Simulation summary

Calculations on beryllium sulfide (BeS) (P6_3mc) with r²SCAN yield a 3p-projected electron count per S site in the occupied bands of 4.5 and a DOS-weighted average of E − E_VBM over occupied S 3p states of -2.74 eV.
With r2SCAN+rVV10 shifted to the HSE06 gap, we obtain for Na3PaI2Cl6 (C2/m) a calculated excess of the optical onset over the energy gap of 0.04 eV, an E_onset (direct absorption, α = 10/μm) of 2.94 eV, a linear absorption coefficient (direct transitions, 589 nm) of 0.00 per μm and a photovoltaic efficiency limit of a 0.5 μm film from direct optical transitions of 15.9 %.
With r2SCAN+rVV10, we obtain for Y2PdTe (R-3m) an Y 4d partial density of states at the Fermi level per eV per Y atom of 0.90, a Pd 4d partial density of states at the Fermi level per eV per Pd atom of 0.051, a Te 5s partial density of states at the Fermi level per eV per Te atom of 0.010 and a Te 5p partial density of states at the Fermi level per eV per Te atom of 0.098.
Calculations on AuAgLi2I4 (I-42m) with r2SCAN+rVV10 yield a mh* (ab plane) of 0.96 m₀ and a hole effective mass along the c axis of 1.5 m₀.
With r2SCAN+rVV10, we obtain for TiLaRbSe4 (P2_1/m) an energy above the convex hull of 12 meV atom⁻¹, a cohesive energy Ec of 4.71 eV atom⁻¹ and a ρ of 4.51 g/cc.
Calculations on the 57Fe Mössbauer spectrum of Ti6FePd (C2/m) with r²SCAN yield an isomer shift at Fe nuclei relative to bcc Fe of -0.46 mm/s, an electric quadrupole splitting at the iron nucleus of 0.13 mm/s, an electric field gradient (EFG) Vzz at iron nuclei of 0.71 ×10²¹ V/m² and a Fe quadrupolar asymmetry parameter ηQ of 0.82.
With r²SCAN, we obtain for Zn12Cu5Sc2 (R-3m) a Drude plasma frequency of 4.45 eV, a root-mean-square Fermi velocity of 5.52 ×10⁵ m/s, a resistivity–mean free path product (ρλ) of 14.8 ×10⁻¹⁶ Ω m², a minimum plasma frequency of 4.15 eV, a maximum plasma energy ħω_p of 4.98 eV and a resistivity × MFP along the best axis of 11.8 ×10⁻¹⁶ Ω m².
Calculations on Sn2La4O (P2_1/m) with r²SCAN yield an elastic constant C46 of 0.2 GPa.
Calculations on Sm(NH2SO3)3·2H2O (P-1) with r2SCAN+rVV10 yield a formation energy per atom of -1.27 eV atom⁻¹.
Calculations on Nb3V2Ru (Cmmm) with r²SCAN yield an average Bader charge of Nb of 0.32 e, an average Bader charge of V of 0.24 e and an average Bader charge of Ru of -1.46 e.
Calculations on Sc3Ti2NbN6 (C2/m) with r²SCAN yield an atomic volume of 10.5 Å³ per atom.
With r²SCAN, we obtain for Y5Os4Ge10 (P4/mbm) an atomic volume of 19.3 Å³ per atom.
With r²SCAN, we obtain for MnZrSb2 (P-3m1) a bare conduction-electron plasma energy Ep of 4.31 eV, a minimum Drude plasma frequency over polarization directions of 4.10 eV, a lowest plasmon frequency of 16.42 eV, a solar absorptance αs (opaque) of 50 %, a visible light transmission (VLT) through a 10 nm film of 28 % and a spectral width of the indefinite-permittivity range of 0.00 eV.
With r²SCAN, we obtain for FeYSi2 (P2_1/m) a bulk modulus B of 114 GPa.
With r2SCAN+rVV10, we obtain for Tl3BSe3 (P2_1/m) a calculated minimum direct band gap with spin-orbit coupling of 0.96 eV.
Calculations on Bi3As (Pmm2) with r2SCAN+rVV10 yield an average Bader charge of Bi of 0.18 e and an average Bader charge of As of -0.54 e.
With r²SCAN, we obtain for Pd6CaSi4 (P-6m2) a 4d-projected electron count per Pd site in the occupied bands of 9.3, a palladium 4d band centre (filled states only, Fermi level at zero) of -4.17 eV, a 3p-projected electron count per Si site in the occupied bands of 2.9 and a silicon 3p band centre (filled states only, Fermi level at zero) of -4.23 eV.
Calculations on MnMgSiO5 (P-1) with r2SCAN+U yield an average Bader charge of Mg of 1.78 e, an average Bader charge of Mn of 2.08 e, an average Bader charge of Si of 3.31 e and an average Bader charge of O of -1.43 e.
With r²SCAN, we obtain for AuLaCaGe (F-43m) a 4s-projected electron count per Ge site in the occupied bands of 1.5, a germanium 4s band centre (filled states only, Fermi level at zero) of -8.13 eV, a 4p-projected electron count per Ge site in the occupied bands of 3.4 and a germanium 4p band centre (filled states only, Fermi level at zero) of -1.69 eV.
Calculations on CaIrIn2Ga2 (Pmma) with r²SCAN yield a N(EF) of 0.20 per eV per atom.
Calculations on ZnPt3Pd2 (Fddd) with r²SCAN yield a calculated band gap of 0.00 eV.
Calculations on La2Bi2TeSe (P4mm) with r2SCAN+rVV10 yield a calculated band gap of 0.00 eV.
Calculations on AlN2H6Br3 (C2/m) with r2SCAN+rVV10 yield a conduction-band effective mass of 0.39 m₀.
With r²SCAN, we obtain for Mn2MoNb3 (P4/mmm) a shear modulus of 56.4 GPa, a Young's modulus (Y) of 149 GPa, a Poisson ratio of 0.32, a ρ of 8.46 g/cc, a bulk modulus of 138 GPa and an AU of 0.98.